DFT results

PBEsol run on AlGa2AsTe3 in Cm finished: bulk modulus = 41 GPa
EAM (force field) run on Co12TiTa3 in Immm finished: bulk modulus = 202 GPa
LDA run on Ca2RbCsH6 in Fm-3m finished: bulk modulus = 29 GPa
PET-MAD-S 1.6+D3(BJ) (machine-learned potential) run on SnGeBi4Se8 in Cm finished: bulk modulus = 34 GPa
PBEsol run on VNbTa2N4 in P-6m2 finished: bulk modulus = 348 GPa
PET-MAD-S 1.6 (machine-learned potential) run on Pt2SnSb3 in Pm finished: bulk modulus = 91 GPa
PBEsol run on Ag2AuPt in P-6m2 finished: bulk modulus = 169 GPa
PET-OMat-S (machine-learned potential) run on Cu3Pt2 in P4/mmm finished: bulk modulus = 177 GPa
PBEsol run on TiInTlF6 in Cm finished: bulk modulus = 22 GPa
PBEsol run on Au2SnBi in P-6m2 finished: bulk modulus = 90 GPa
PBEsol run on Ru4MnV5 in P4/mmm finished: bulk modulus = 274 GPa
PBEsol run on Ni9W4 in R-3m finished: bulk modulus = 282 GPa
SevenNet-0 (machine-learned potential) run on NiPt4Fe4Mn in P4mm (remark: not the ground state) finished: bulk modulus = 155 GPa
PBEsol run on SrLaPd2As2 in Imm2 finished: bulk modulus = 88 GPa
PBEsol run on Au2ScLuBa2Te6 in C2/m finished: bulk modulus = 43 GPa
MACE-MPA-0+D3(BJ) (machine-learned potential) run on ScSiSe3 in R-3 finished: bulk modulus = 35 GPa